Task: estimate the harmonic transition-state theory on rev-vdW-DF2 result for CH₃OH* → CH₂OH* + H* on Ru(10-15) precovered with 8.9 O/nm² (lateral cell area: 1.35 nm²) (remark: this method missed its lab check on clean surfaces' barriers; the layer rearranges into a higher form than its reference, and a lower one may exist; the search may have missed a lower arrangement of the layer; any barrier to entering the layer is left out).
Answer: log10 of the reaction probability per collision from the gas (300 °C, if the layer doesn't block it) -2.9

Q: What does harmonic transition-state theory on RPBE//rev-vdW-DF2 give for the reaction HCOOH* → CHOH* + O* on Ir(111) precovered with 1.2 (EtCp) per nm² (1.61 nm² cell) (remark: any barrier to entering the layer is left out)?
A: The log10 of the reaction probability per collision from the gas (300 °C, if the layer doesn't block it) is -14.7.

Task: estimate the harmonic transition-state theory on r²SCAN+rVV10//rev-vdW-DF2 result for the elementary step CH₃OH* → CH₃* + OH* over Mo(321) at a PhEt precoverage of 1.2 per nm² (1.67 nm² cell, PhEt: ethylbenzene) (remark: the same calculation in rev-vdW-DF2 missed its lab check on clean surfaces' barriers; any barrier to entering the layer is left out).
Answer: log10 of the reaction probability per collision from the gas (300 °C, if the layer doesn't block it) -1.1

Task: estimate the harmonic transition-state theory on optB88-vdW//rev-vdW-DF2 result for the SiH₂I₂* → SiH₂I* + I* step on Si-terminated t-MoSi₂(112) at a CO precoverage of 9.7 nm⁻² (lateral cell area: 1.24 nm²) (remark: the same calculation in rev-vdW-DF2 missed its lab check on clean surfaces' barriers; the layer has a lower arrangement that the search missed; the barrier may be too high, as the path starts above the reactants' lowest state; the surface itself rearranges; counts from the reactant's rearranged layer; the top may be too high, as its layer is in a higher form than the reactant's; may include a further rebuilding of the surface).
Answer: log10 of the reaction probability per collision from the gas (300 °C, if the layer doesn't block it) -16.0

Q: What does harmonic transition-state theory on r²SCAN+rVV10//rev-vdW-DF2 give for the surface reaction AlI₃(ads) → AlI₂(ads) + I(ads) on Al/Co-terminated CoAl(110) initially covered with PF₃ at 3.3 per nm² (lateral cell area: 0.91 nm²) (remark: the same calculation in rev-vdW-DF2 missed its lab check on clean surfaces' barriers; the layer rearranges into a higher form than its reference, and a lower one may exist; the slab's lower magnetic state isn't used; may be too fast, as any rise to the separated fragments isn't counted)?
A: The log10 of the reaction probability per collision from the gas (300 °C, if the layer doesn't block it) is 0.0.

Task: estimate the harmonic transition-state theory on optB88-vdW//rev-vdW-DF2 result for the reaction Rh(cod)(Cp)* → Rh(cyclo[CCHCHCHCH])(cod)* + H* on Rh(111) precovered with 7.6 O per nm² (1.57 nm² cell, cod: 1,5-cyclooctadiene) (remark: the same calculation in rev-vdW-DF2 missed its lab check on clean surfaces' barriers; the layer has a lower arrangement that the search missed; the layer rearranges into a higher form than its reference, and a lower one may exist; the search may have missed a lower arrangement of the layer; any barrier to entering the layer is left out; may be too fast, as any rise to the separated fragments isn't counted).
Answer: log10 of the reaction probability per collision from the gas (300 °C, if the layer doesn't block it) 0.0

Task: estimate the harmonic transition-state theory on r²SCAN+rVV10//rev-vdW-DF2 result for the surface reaction SiH₃N(CH₃)₂* → SiH₂N(CH₃)₂* + H* over PtSi(011), Si-terminated, axes b < a < c, with a preadsorbed F density of 5.1 per nm² (lateral cell area: 1.58 nm²) (remark: the same calculation in rev-vdW-DF2 missed its lab check on clean surfaces' barriers; the surface itself rearranges; the layer rearranges into a higher form than its reference, and a lower one may exist; any barrier to entering the layer is left out; DFT didn't follow the whole path; may be too fast, as any rise to the separated fragments isn't counted).
Answer: log10 of the reaction probability per collision from the gas (300 °C, if the layer doesn't block it) -3.2

Task: estimate the harmonic transition-state theory on RPBE//rev-vdW-DF2 result for the decomposition of SiHCl₃* to SiHCl₂* + Cl* over silicon-terminated TaSi₂(10-12) with preadsorbed fluorine (15.7 atoms/nm²) (lateral cell area: 1.53 nm²) (remark: the layer has a lower arrangement that the search missed; the surface itself rearranges; counts from the reactant's rearranged layer; the top may be too high, as its layer is in a higher form than the reactant's; the search may have missed a lower arrangement of the layer; may include a further rebuilding of the surface; further bonds break past the saddle).
Answer: log10 of the reaction probability per collision from the gas (300 °C, if the layer doesn't block it) -36.1